With hybrid DFT (HSE06), we obtain for tetragonal Zn2PdMg3 in P4/mmm, #123 a calculated band gap of 0.00 eV.
With LAK, we obtain for monoclinic Pb3CdSe2STe in Cm, #8 (remark: doubtful: it includes the strain energy of another functional's geometry) an energy of formation of -0.58 eV/atom.
Calculations on Pt4GaSi in P4/mmm with DFT (r2SCAN) yield a resistivity from phonons at 300 K (in the basal plane) of 3.006 μΩ cm, a resistivity from phonons at 300 K (along c) of 2.912 μΩ cm, an electron-phonon coupling constant λ of 0.102 and an electrons' mean free path at 300 K of 61.28 nm.
Calculations on cubic CuIrZrMg in F-43m, #216 with hybrid DFT (HSE06) yield a lowest optical phonon at the zone centre (negative if imaginary) of 108.0 cm⁻¹.
Calculations on trigonal Sn2AuCu2 in P3m1, #156 (at 3 gigapascals) with PET-OMat-S (machine-learned potential) (remark: without LO-TO splitting) yield a top optical phonon of 195 cm-1.
Calculations on orthorhombic Mo5Ta in Cmmm, #65 with DFT (PBEsol) yield a density of states within about 0.2 eV of the Fermi level of 0.509 states/eV per atom.
Calculations on trigonal CdClI in P3m1, #156 with r2SCAN+rVV10 yield a volume of 30.2 Å³/atom.
Calculations on monoclinic lithium orthotantalate in C2/m, #12 (-3% equibiaxial strain in (001)) with DFT (PBEsol) yield an energy relative to the unstrained cell of 13.74 meV/atom and a mean in-plane stress, positive in tension of -7.932 GPa.